First-principles data

compound	space group	system	theory	γ_surf [J m-2]
In₂Au₄Sb (112̄0) surface	R3̄m, #166	d_slab = 5.4 Å	DFT (r2SCAN)	0.60